Calculated properties

compound, case, method, remark, layer 1 contribution to the CBM (layers counted from the bottom) [%], layer 2 contribution to the CBM (layers counted from the bottom) [%], layer 3 contribution to the CBM (layers counted from the bottom) [%], layer 4 contribution to the CBM (layers counted from the bottom) [%]
"van der Waals stack of 4 WSe2 monolayers in the order AbA, BcB, CaC, BcB", "stacking order: bottom → top, anions: uppercase", rev-vdW-DF2 with spin-orbit coupling, not checked against measurements, 28, 38, 23, 11